DFT results

ThTl2Te3 (C2/m, #12) was studied in AMSET without the carriers' screening of phonons (r2SCAN's bands fitted to HSE06's, with spin-orbit coupling), where its polar optical phonon (POP) fraction of intrinsic electron scattering at 600 K equals 98 %, its n-type power factor anisotropy at 600 K (AMSET, best-axis peak over worst-axis value at the same doping) equals 1.2, its maximum n-type power factor along the best axis at 600 K (AMSET) equals 5.9 μW/(cm K²), its AMSET n-type conductivity at 600 K for n = 10¹⁹ cm⁻³ equals 4 S/cm and its AMSET carrier mobility at an n-type doping level of 10¹⁹ cm⁻³ and T = 600 K equals 2 cm²/Vs.